DFT results

When the reaction Al(C2H5)(EtCp)* → Al(C2H5)* + (EtCp)* on Al-terminated NiAl(100) is calculated with r2SCAN+rVV10//rev-vdW-DF2 (remark: the same calculation in rev-vdW-DF2 missed its lab check; an adsorbate's ring lies on the surface, and has nearly left its metal; no saddle, as the path falls straight to the products; the top lies below the separated reactants or products), the energy of the proposed path's top above the adsorbed reactant is -0.07 eV.
We ran optB88-vdW//rev-vdW-DF2 on the reaction Ru(EtCp)(dmpd)* → Ru(dmpd)* + (EtCp)* on Ru(10-15) precovered with 5.9 CO per nm² (1.69 nm² cell, dmpd: 2,4-dimethylpentadienyl) (remark: the same calculation in rev-vdW-DF2 missed its lab check on clean surfaces' barriers; no saddle was found on the path) and found that its energy of the proposed path's top above the adsorbed reactant is 0.05 eV.
When SiH2Cl2* dissociation to SiHCl2* + H* on the Ru/Si termination of CsCl-type RuSi(110), O-precovered at 12.3 nm⁻² (surface cell area 0.97 nm²) is calculated with RPBE//rev-vdW-DF2 (remark: the surface itself rearranges; it may split as it lands; the layer has a lower arrangement that the search missed; the search may have missed a lower arrangement of the layer; may include a further rebuilding of the surface; no saddle, and the path may rise further; the reactant is unbound in this method, so this means little), the energy of the proposed path's top above the adsorbed reactant is 0.84 eV.
We ran RPBE//rev-vdW-DF2 on the reaction AlH3(N(CH3)3)* → AlH2(N(CH3)3)* + H* on Al/Sc-terminated Al3Sc(111) precovered with 3.0 (Cp) per nm² (surface cell area 2.03 nm²) (remark: the surface itself rearranges; may include a further rebuilding of the surface; no saddle, as the path falls straight to the products; the top lies below the separated reactants or products) and found that its energy of the proposed path's top above the adsorbed reactant is -0.02 eV and its energy of the proposed path's top relative to the gas-phase reactant is -0.03 eV.
We ran rev-vdW-DF2 on the reaction SiBrI* → SiI* + Br* on Mo/Si-terminated tetragonal MoSi2(110) (remark: this method missed its lab check; no saddle, as the path falls straight to the products) and found that its energy of the proposed path's top above the adsorbed reactant is 0.00 eV.
When the reaction SiH2I2* → SiHI2* + H* on Si-terminated NbSi2(10-12) is calculated with r2SCAN+rVV10//rev-vdW-DF2 (remark: the same calculation in rev-vdW-DF2 missed its lab check; an adsorbate has partly split; the barrier may be far too high, as the top wasn't joined to the reactant; it probably has a faster way to split; no saddle, as the path falls straight to the products; further bonds break past the saddle), the energy of the proposed path's top above the adsorbed reactant is 0.48 eV.
When the reaction Hf(CH3NCH2)(N(CH3)2)2(Cp)* → Hf(N(CH3)2)2(Cp)* + CH3NCH2* on Si-terminated HfSi(210) (axes b < c < a) is calculated with r2SCAN+rVV10//rev-vdW-DF2 (remark: the same calculation in rev-vdW-DF2 missed its lab check; no saddle was found on the path), the energy of the proposed path's top above the adsorbed reactant is 0.37 eV.
We ran RPBE//rev-vdW-DF2 on the reaction Ta(NH2)Cp(CO)3* → Ta(NH2)Cp(CO)2* + CO* on N-terminated ε-TaN(10-11) (remark: no saddle was found on the path) and found that its energy of the proposed path's top above the adsorbed reactant is 0.05 eV.